## amorphous In-Ga oxide (In:Ga = 1:2), Ga atom (bonded to 4 O at 1.83 to 1.88 Å), defect-free, quenched sample 4
HSE06 on r2SCAN geometries results
remark: such values missed their lab check; a learned potential made the glass; the sign means little, as η is near 1
⁷¹Ga quadrupolar coupling constant C_Q: 12.4 MHz